crystal	case	method	remark	energy barrier for moving the defect-free domain wall over the same wall area [eV]
vacancy of O at the head-to-tail 90° domain wall on (101) in tetragonal PbTiO3	charge: +2, defect position (nonpolar parent cell): (0.5, 0.5, 0), domain-wall area per defect: 89 Å²	r2SCAN+rVV10	not checked against measurements; a lower bound	0.043
Gd in place of Hf at the 180° domain wall on (100) in polar orthorhombic (Pca21) HfO2	with the tetragonal pattern kept and the polar layers in register, charge -1, defect at (0, 0, 0) of the non-polar parent's cell, one defect per 51 Å² of wall, wall moving with oxygen staying in its cation tetrahedron	r2SCAN+rVV10	not checked against measurements; depends on the cell's width	0.308
missing O atom at the (010) 180° domain wall of ferroelectric orthorhombic HfO2 (space group Pca2₁)	same tetragonal distortion in both domains, no polar-layer offset, q = +2, defect at nonpolar parent coordinates (0.25, 0.25, 0.25), 4-coordinate O site, 53 Å² of DW per defect, DW motion without O leaving its cation tetrahedron	r2SCAN on r2SCAN+rVV10 geometries	not checked against measurements	0.282
180° domain wall on (110) in ferroelectric orthorhombic Pca2_1 Hf0.5Zr0.5O2 with Y substituted for Hf at the wall	with the tetragonal pattern reversed and the polar layers in register, cations ordered in planes that alternate along c, charge -1, defect at (0, 0, 0) of the non-polar parent's cell, one defect per 74 Å² of wall, wall moving with oxygen crossing the cation plane	HSE06 on r2SCAN+rVV10 geometries	not checked against measurements; depends on the cell's width	0.283
Ca replacing Al at the 180° (11-20) DW in wurtzite-phase AlN	(11-20) armchair IDB, defect in the -1 charge state, 107 Å² of wall per defect, wall constrained to stay flat while moving	HSE06 on r2SCAN+rVV10 geometries	not checked against measurements	2.017
Mg replacing Al at the 180° (11-20) DW in wurtzite-phase AlN	(11-20) armchair IDB, defect in the -1 charge state, 107 Å² of wall per defect, wall constrained to stay flat while moving	r2SCAN+rVV10	not checked against measurements	2.042
Al on the Hf sublattice paired with a missing O atom at the 180° ferroelectric domain wall on (110) in polar orthorhombic (Pca2₁) Hf0.5Zr0.5O2	with the tetragonal pattern reversed and the polar layers in register, cations ordered in planes that alternate along c, charge +1, defect at (0, 0, 0) and (0.25, -0.25, -0.25) of the non-polar parent's cell, 3-fold O site, one defect per 74 Å² of wall, wall moving with oxygen crossing the cation plane	r2SCAN on r2SCAN+rVV10 geometries	not checked against measurements; depends on the cell's width	0.262
Si in place of Hf at the 180° domain wall on (010) in polar orthorhombic (Pca21) HfO2	with the tetragonal pattern kept and the polar layers in register, charge 0, defect at (0, 0, 0) of the non-polar parent's cell, one defect per 53 Å² of wall, wall moving with oxygen staying in its cation tetrahedron	r2SCAN on r2SCAN+rVV10 geometries	not checked against measurements	0.282
Sc_Al + V_N complex at the (10-10)-plane 180° domain wall in wurtzite AlN	zigzag IDB* wall, defect with q = +1 at (0.333, 0.667, 0) + (-0.333, 0.333, 0) (non-polar parent cell, fractional), A_wall = 185 Å² per defect, flat-wall switching path	r2SCAN+rVV10	not checked against measurements	6.034
a vacancy of O at the 180° domain wall on (100) in tetragonal BaTiO3	with a and b clamped to SrTiO3, charge +2, defect at (0, 0.5, 0.5) of the non-polar parent's cell, one defect per 65 Å² of wall, wall moving held flat	r2SCAN+rVV10	not checked against measurements	0.296
180° domain wall on (010) in ferroelectric orthorhombic Pca2_1 ZrO2 with W substituted for Zr at the wall	DW type: locally Pbca with tetragonal pattern inverted and no polar-layer offset, charge: +2, defect position in nonpolar parent cell: (0, 0, 0), DW area per defect: 54 Å², DW motion: O through the cation plane	r2SCAN on r2SCAN+rVV10 geometries	not checked against measurements	0.688
Y on the Hf sublattice paired with a missing O atom at the 180° ferroelectric domain wall on (010) in polar orthorhombic (Pca2₁) HfO2	with the tetragonal pattern reversed and the polar layers in register, which is locally Pbca, charge +1, defect at (0, 0, 0) and (0.25, -0.25, 0.25) of the non-polar parent's cell, 3-fold O site, one defect per 53 Å² of wall, wall moving with oxygen staying in its cation tetrahedron	HSE06 on r2SCAN+rVV10 geometries	not checked against measurements	1.934
180° domain wall on (010) in ferroelectric orthorhombic Pca2_1 HfO2 with Sr substituted for Hf at the wall	DW type: locally Pbca with tetragonal pattern inverted and no polar-layer offset, charge: -2, defect position in nonpolar parent cell: (0, 0, 0), DW area per defect: 53 Å², DW motion: O through the cation plane	r2SCAN on r2SCAN+rVV10 geometries	not checked against measurements	0.856
Sc_Ti substitutional defect at the 180° DW on (100) in tetragonal PbTiO3	under SrTiO3 epitaxial constraint on a and b, charge state -1, defect at (0.5, 0.5, 0.5) in paraelectric-cell coordinates, wall area per defect 65 Å², wall advancing as a flat plane	LDA on r2SCAN+rVV10 geometries	not checked against measurements; may not be converged with the cell's length	0.360
Al on the Zr sublattice paired with a missing O atom at the 180° ferroelectric domain wall on (100) in polar orthorhombic (Pca2₁) ZrO2	with the tetragonal pattern reversed and the polar layers in register, charge +1, defect at (0, 0, 0) and (-0.25, -0.25, 0.25) of the non-polar parent's cell, 3-fold O site, one defect per 51 Å² of wall, wall moving with oxygen crossing the cation plane	HSE06 on r2SCAN+rVV10 geometries	not checked against measurements	0.079
missing O atom at the (010) 180° domain wall of ferroelectric orthorhombic Hf0.5Zr0.5O2 (space group Pca2₁)	with the tetragonal pattern reversed and the polar layers in register, which is locally Pbca, cations ordered in planes that alternate along c, at +1% biaxial strain across the polar axis, charge +2, defect at (0.25, 0.75, 0.25) of the non-polar parent's cell, 3-fold O site, one defect per 53 Å² of wall, wall moving with oxygen crossing the cation plane	HSE06 on r2SCAN+rVV10 geometries	not checked against measurements	0.897
180° domain wall on (010) in ferroelectric orthorhombic Pca2_1 Hf0.5Zr0.5O2 with Sm substituted for Hf at the wall	with tetragonal displacements inverted across the wall and no slip of the polar layers, giving local Pbca order, alternating cation planes normal to c, charge state -1, defect occupying (0, 0, 0) in reduced coordinates of the nonpolar parent, 53 Å² of wall per defect, wall motion taking oxygen across the cation plane	HSE06 on r2SCAN+rVV10 geometries	not checked against measurements	0.849
a proton bound to O at the 180° domain wall on (110) in polar orthorhombic (Pca21) Hf0.5Zr0.5O2	with the tetragonal pattern reversed and the polar layers in register, cations ordered in planes that alternate along c, charge +1, defect at (0.25, 0.25, 0.25) of the non-polar parent's cell, 4-fold O site, one defect per 74 Å² of wall, wall moving with oxygen crossing the cation plane	HSE06 on r2SCAN+rVV10 geometries	not checked against measurements; depends on the cell's width	0.283
Si on the Hf sublattice paired with a missing O atom at the 180° ferroelectric domain wall on (010) in polar orthorhombic (Pca2₁) Hf0.5Zr0.5O2	cations ordered in alternating (001) layers, Pbca-type wall reversing the tetragonal pattern but keeping polar-layer registry, q = 0 complex involving a 3-coordinate O site, at (0, 0, 0) and (0.25, -0.25, -0.25) in the paraelectric parent cell, one per 53 Å² of wall, switching path with O going through the cation plane	PBEsol on r2SCAN+rVV10 geometries	not checked against measurements	0.729
Fe in place of Ti paired with a vacancy of O at the 180° domain wall on (100) in tetragonal BaTiO3	with a and b clamped to SrTiO3, charge +1, defect at (0.5, 0.5, 0.5) and (0.5, 0.5, 0) of the non-polar parent's cell, one defect per 65 Å² of wall, wall moving held flat	r2SCAN+rVV10	not checked against measurements	0.296
Nb-site Hf at the (11-20) 180° domain boundary in R3c LiNbO3	Y wall, defect charge -1, fractional position (0.5, 0.5, 0.5) in the non-polar parent's rhombohedral cell, areal density one defect per 82 Å²	LDA on r2SCAN+rVV10 geometries	not checked against measurements	0.141
F_O substitutional defect at the 180° DW on (100) in tetragonal PbTiO3	under SrTiO3 epitaxial constraint on a and b, charge state +1, defect at (0.5, 0.5, 0) in paraelectric-cell coordinates, wall area per defect 65 Å², wall advancing as a flat plane	PBEsol on r2SCAN+rVV10 geometries	not checked against measurements	0.317
Li-site Er at the (11-20) 180° domain boundary in R3c LiNbO3	Y wall, defect charge +2, fractional position (0.25, 0.25, 0.25) in the non-polar parent's rhombohedral cell, areal density one defect per 82 Å²	LDA on r2SCAN+rVV10 geometries	not checked against measurements	0.141
Ta replacing Al at the 180° (10-10) DW in wurtzite-phase AlN	zigzag IDB* wall, defect charge q = +2, A_wall = 93 Å² per defect, flat-wall switching path	HSE06 on r2SCAN+rVV10 geometries	not checked against measurements	3.071
La on the Hf sublattice paired with a missing O atom at the 180° ferroelectric domain wall on (010) in polar orthorhombic (Pca2₁) Hf0.5Zr0.5O2	charge state +1, 3-fold O site, defect positions (0, 0, 0) and (-0.25, -0.25, -0.25) in the cell of the nonpolar parent phase, alternating cation layers along c, tetragonal pattern and polar-layer registry preserved, 1 defect/53 Å² of wall, O atoms stay in their cation tetrahedra as the wall advances	PBEsol on r2SCAN+rVV10 geometries	not checked against measurements	0.127
180° domain wall on (010) in ferroelectric orthorhombic Pca2_1 Hf0.5Zr0.5O2 with Bi substituted for Hf at the wall	with tetragonal displacements inverted across the wall and no slip of the polar layers, giving local Pbca order, alternating cation planes normal to c, charge state -1, defect occupying (0, 0, 0) in reduced coordinates of the nonpolar parent, 53 Å² of wall per defect, wall motion taking oxygen across the cation plane	r2SCAN+rVV10	not checked against measurements	0.743
Nb replacing Ga at the 180° (21-30) DW in wurtzite-phase GaN	IDB* with kinks 2.5 u.c. apart, migration step = shift of the existing kinks, q = +2, A_wall = 87 Å² per defect	LDA on r2SCAN+rVV10 geometries	not checked against measurements	1.146
Al replacing Zn at the 180° (10-10) DW in wurtzite-phase ZnO	zigzag IDB* wall, defect charge q = +1, A_wall = 201 Å² per defect, flat-wall switching path	r2SCAN+rVV10	not checked against measurements	2.947
proton bound to oxygen at the 180-degree domain wall on (100) in polar orthorhombic (Pca21) ZrO2	with the tetragonal pattern reversed and the polar layers in register, charge +1, defect at (0.25, 0.25, 0.25) of the non-polar parent's cell, 4-fold O site, one defect per 51 Å² of wall, wall moving with oxygen crossing the cation plane	r2SCAN+rVV10	not checked against measurements	0.077
Hf in place of Al at the 180° domain wall on (10-10) in wurtzite AlN	the zigzag inversion boundary IDB*, at -2% biaxial strain across the polar axis, charge +1, one defect per 92 Å² of wall, wall moving held flat	LDA on r2SCAN+rVV10 geometries	not checked against measurements	3.702
Sc_Ga + V_N complex at the (21-30)-plane 180° domain wall in wurtzite GaN	array of kinks spaced 2.5 cells apart on an IDB*, wall moves as the kinks move, defect of charge +1 with its members at (0.333, 0.667, 0) and (-0.333, 0.333, 0) of the non-polar parent cell, wall area 87 Å²/defect	LDA on r2SCAN+rVV10 geometries	not checked against measurements	1.146
180° domain wall on (10-10) in wurtzite-type ZnO containing an O vacancy	zigzag IDB* wall, defect charge q = +2, A_wall = 101 Å² per defect, flat-wall switching path	r2SCAN+rVV10	not checked against measurements	1.500